Calculated properties

Within r2SCAN, the (001) ZrCuGe surface [Pnma] (11.0 Å film) is found to have a density of states within about 0.2 eV of the Fermi level of 0.604 states/eV per atom.
Within r2SCAN, a neutral Ge interstitial in Sn3GeO8 [Cm] (36-atom cell) (remark: doubtful: the moment doesn't fit the electron count, so bands are partly filled on this k-mesh) is found to have a net spin moment of the cell of 0.741 μB and a largest spin moment on one atom of 0.161 μB.